Calculations on the conversion of gaseous Ta((CH₃)₃CN)(N(CH₃)₂)3 and SiH₄ into gaseous Ta((CH₃)₃CNH)(N(CH₃)₂)3(SiH₃) via addition with ωB97X-D3(BJ) yield a hydrogen–silicon distance across the broken bond in the product of 2.69 Å, a Mayer bond order between the formerly bonded H and Si atoms in the product of 0.00, a newly formed Ta–Si bond distance in the product of 2.62 Å, a BO_Mayer(Ta–Si) of the new bond in the product of 0.96, a newly formed H–N bond distance in the product of 1.01 Å and a BO_Mayer(H–N) of the new bond in the product of 0.93.